Calculations on Au1 Ga1 N2 Zr4 (112̄0) [P6̄m2, No. 187] (6.5 Å slab) with HSE (remark: doubtful: it includes the strain energy of another functional's geometry) yield a surface energy of 1.81 J/m^2. With HSE, we obtain for cesium dibromoiodide (101̄0) [R3̄m, No. 166] (7.4 Å slab) a surface energy of 0.07 J/m^2. Calculations on Co1 Fe1 Pt1 (110) [I4mm, No. 107] (3.8 Å slab) with GGA-PBEsol yield a surface energy of 2.46 J/m^2. Calculations on Cu1 Ga4 Y5 (101) [P4/mmm, No. 123] (10.2 Å slab) with r2SCAN+SOC (remark: doubtful: it includes the strain energy of another functional's geometry) yield a surface energy of 1.40 J/m^2. Calculations on the (100) surface of Pt3Au2Cu4 [C2/m] (8.0 Å film) with PET-OMat-S (machine-learned potential) yield a surface energy of 1.53 J/m^2. With HSE, we obtain for Co3 Pd1 (101̄0) [P6₃/mmc, No. 194] (8.9 Å slab) (remark: doubtful: it includes the strain energy of another functional's geometry) a surface energy of 1.17 J/m^2. Calculations on Al4 Mg1 Pd5 (101) [P4/mmm, No. 123] (8.9 Å slab) with HSE (remark: doubtful: it includes the strain energy of another functional's geometry) yield a surface energy of 1.78 J/m^2. With HSE, we obtain for the (110) surface of PtAu [P4/nmm] (7.9 Å film) (remark: doubtful: it includes the strain energy of another functional's geometry) a surface energy of 1.43 J/m^2. With SevenNet-0 (machine-learned potential), we obtain for Au1 Pd4 W1 (110) [Pmmm, No. 47] (6.8 Å slab) a surface energy of 1.65 J/m^2. With HSE12, we obtain for Ir3 Si2 (112̄0) [P3̄m1, No. 164] (6.0 Å slab) (remark: doubtful: it includes the strain energy of another functional's geometry) a surface energy of 2.56 J/m^2. Calculations on the (110) surface of GaVO4 [Cmcm] (4.6 Å film) with vdW-DF-C09 (remark: doubtful: it includes the strain energy of another functional's geometry) yield a surface energy of 0.87 J/m^2. With DFT-LDA, we obtain for Nb1 Ti1 V1 (110) [P4/nmm, No. 129] (6.7 Å slab) (remark: doubtful: it includes the strain energy of another functional's geometry) a surface energy of 2.44 J/m^2. Calculations on In2 Zn4 Zr3 (010) [C2/m, No. 12] (8.8 Å slab) with r²SCAN yield a surface energy of 1.52 J/m^2. With rigid-ion Morse (force field), we obtain for the (010) surface of Li2O [Pnma] (4.6 Å film) a surface energy of 1.01 J/m^2. Calculations on the (110) surface of Ti2Ag5 [I4/mmm] (4.1 Å film) with r²SCAN yield a surface energy of 1.40 J/m^2. Calculations on Ag3 Mg1 Zn3 (0001) [P6₃/m, No. 176] (9.0 Å slab) with HSE12 (remark: doubtful: it includes the strain energy of another functional's geometry) yield a surface energy of 0.87 J/m^2.